- CdVBr4 (C2/m): HSE calculated E_g 3.1 eV
- tetragonal CsOsO4 (No. 88): r2SCAN shifted to the HSE06 gap refractive index for 589 nm light polarised normal to the c axis 1.73, refractive index along the c axis at 589 nm 1.81
- rhombohedral YSc2Cu2Ga2 (No. 166): r²SCAN electric field gradient V_zz at Cu 5.10 ×10²¹ V/m², asymmetry parameter η of the Cu EFG tensor 0.00, Cu quadrupolar coupling constant C_Q (absolute value) 27.1 MHz, highest Cu NQR frequency 13.6 MHz, electric field gradient V_zz at Ga 4.07 ×10²¹ V/m², asymmetry parameter η of the Ga EFG tensor 0.00
- trigonal Ac2GeCl2 (No. 164): r2SCAN + SOC spin splitting ΔE_VB 0.00 meV, VB spin-splitting coefficient α 0.00 eV Å, SOC-induced conduction-band spin splitting 0.00 meV, spin-splitting coefficient α_CB 0.00 eV Å
- monoclinic K4PbSi2Se6 (No. 5): r2SCAN+rVV10 4p-projected electron count per Se site in the occupied bands 4.8, occupied Se 4p band centre relative to the VBM -1.81 eV
- rhombohedral Li2BiIrO6 (No. 146), Mössbauer signal from 193Ir nuclei: r²SCAN Ir isomer shift relative to Ir metal 0.55 mm/s
- C5H12ClNO (P21/c): r2SCAN+rVV10 mean Bader basin volume V_Bader of C 7.7 Å3, mean Bader basin volume V_Bader of H 5.1 Å3, mean Bader basin volume V_Bader of O 15.7 Å3, mean Bader basin volume V_Bader of N 12.0 Å3, mean Bader basin volume V_Bader of Cl 32.6 Å3
- monoclinic Pa2Pu3ZrN6 (No. 12): r²SCAN 5f-projected electron count per Pu site in the occupied bands 5.2, Pu 5f-band center vs. E_F (occupied states) -1.23 eV, 4d-projected electron count per Zr site in the occupied bands 2.2, Zr 4d-band center vs. E_F (occupied states) -3.35 eV, 2p-projected electron count per N site in the occupied bands 3.8, N 2p-band center vs. E_F (occupied states) -3.97 eV
- orthorhombic NaBaFe4As4 (No. 65): r²SCAN average volume per atom 21 Å^3/atom
- monoclinic KGdPdO3 (No. 12): r²SCAN energy separation to the next valence band of the same spin 0.01 eV
- cubic LiHgBi (No. 216): r2SCAN+rVV10 nearest-neighbour Hg–Bi distance 2.93 angstrom, nearest-neighbour Li–Hg distance 2.93 angstrom
- BaTb2NiO5 (Immm): r2SCAN+U c-axis electron effective mass 0.56 m0, effective electron mass in the b direction 0.95 m0, m_e* along a 1.0 m0
- monoclinic Cu2PtGa (No. 11): r²SCAN Im ε_inter at ħω = 0.5 eV 71, Im ε_inter at ħω = 0.75 eV 44, Im ε_inter at ħω = 1 eV 40, Im ε_inter at ħω = 1.25 eV 34, Im ε_inter at ħω = 1.5 eV 27, Im ε_inter at ħω = 2 eV 17
- orthorhombic IrSi2 (No. 64): r²SCAN iridium 5d density of states at the Fermi energy per eV per iridium atom 0.17, silicon 3p density of states at the Fermi energy per eV per silicon atom 0.10
- hexagonal LaCu3Ga2 (No. 194): r²SCAN mean Bader basin volume V_Bader of La 23.7 Å3, mean Bader basin volume V_Bader of Cu 14.9 Å3, mean Bader basin volume V_Bader of Ga 18.1 Å3
- AgCuZnF6 (P-31c): r²SCAN bulk modulus K 67 GPa
- tetragonal YV2Ru2 (No. 139): r²SCAN mean net atomic charge of Y from Bader analysis 1.71 e, mean net atomic charge of V from Bader analysis 0.85 e, mean net atomic charge of Ru from Bader analysis -1.70 e
- orthorhombic NbV6W (No. 38): r²SCAN relative change in magnetic moment per unit volumetric strain, (dM/M)/(dV/V) 7.74, bulk modulus B 176 GPa
- rhombohedral Na3NpCl6 (No. 148): r2SCAN+rVV10 average volume per atom 27 Å^3/atom
- NiNp3O10 (P-1): r2SCAN+U average volume per atom 14 Å^3/atom
- monoclinic Rb2HgTcCl6 (No. 12): r2SCAN+rVV10 effective electron mass in the b direction 1.5 m0, electron effective mass at 15° from the normal to the ab plane 40 m0
- triclinic (H3O)BF4 (No. 2): r2SCAN+rVV10 electric field gradient V_zz at B -0.35 ×10²¹ V/m², asymmetry parameter η of the B EFG tensor 0.38, B quadrupolar coupling constant C_Q (absolute value) 0.348 MHz, highest B NQR frequency 0.178 MHz, electric field gradient V_zz at O -14.7 ×10²¹ V/m², asymmetry parameter η of the O EFG tensor 0.04
- tetragonal NbFeRh2 (No. 123): r²SCAN optical absorption per unit volume of a small spherical particle in water between 400 and 700 nm 6.8 μm²/μm³, optical absorption per unit volume of a small spherical particle in water between 700 and 1350 nm 2.7 μm²/μm³
- RbAg2PSeS3 (Cm): r2SCAN + SOC spin splitting ΔE_VB 0.00 meV, VB spin-splitting coefficient α 0.12 eV Å, SOC-induced conduction-band spin splitting 0.00 meV, spin-splitting coefficient α_CB 0.06 eV Å